With RPBE, we obtain for Nb3S3Ta6Te2 (001) [P21/m, #11] (remark: on (001), next to Nb) a RPBE energy barrier for dissociative chemisorption of H2O(g) of 0.58 eV, a dissociation barrier of adsorbed H2O (RPBE) of 0.95 eV, a transition-state energy E_TS for dissociative adsorption of H2O with the RPBE functional of 0.581 eV and a RPBE dissociative adsorption energy of H2O (adjacent fragments) of -0.52 eV.